## Au5 Sr6 (space group Immm)
r2SCAN results
mean Bader basin volume (Sr): 21.5 Å³
mean Bader basin volume (Au): 40.5 Å³

## TaPt9In2 (space group P4/mmm)
r2SCAN results
electrons per atom (filled shells, In 5p): 2.1
band centre from the Fermi level (filled shells, In 5p): -4.77 eV

## alpha-molybdenum disilicide (space group I4/mmm)
r2SCAN results
plasma frequency: 2.32 eV
rms Fermi velocity: 6.36 ×10⁵ m/s
resistivity times mean free path: 58.8 ×10⁻¹⁶ Ω m²
lowest plasma frequency: 2.15 eV
highest plasma frequency: 2.64 eV
resistivity times mean free path along best axis: 50.1 ×10⁻¹⁶ Ω m²

## Li5 O4 Sc1 (space group P2/m)
r2SCAN results
electron mass (along b): 0.62 m_e
electron mass (at 9° from [10−1]): 3.6 m_e
electron mass (at 11° from [101]): 7.4 m_e

## Ca2LaRuC4 (space group C2/m)
r2SCAN results
remark: metallic, and in good metals electrons carry most of the heat
bulk over shear modulus: 3.14
longitudinal sound speed: 4.92 km/s
transverse sound speed: 2.33 km/s
mean sound speed: 2.62 km/s
Debye temperature: 304 K
minimum lattice thermal conductivity: 0.81 W/(m K)

## Ag1 F4 Pd1 (space group C2/m)
r2SCAN results
electron mass (along b): 1.6 m_e
electron mass (at 2° from the normal to the ab plane): 2.3 m_e
electron mass (at 2° from a): 2.9 m_e

## Co1 Mn2 Pd1 (space group P4/mmm)
r2SCAN results
plasma frequency: 5.30 eV
rms Fermi velocity: 7.17 ×10⁵ m/s
resistivity times mean free path: 13.4 ×10⁻¹⁶ Ω m²
lowest plasma frequency: 4.48 eV
highest plasma frequency: 5.67 eV
resistivity times mean free path along best axis: 11.7 ×10⁻¹⁶ Ω m²

## As4 Au1 Cu3 Sr2 (space group P-4m2)
r2SCAN results
resistivity times mean free path along worst axis: 51.5 ×10⁻¹⁶ Ω m²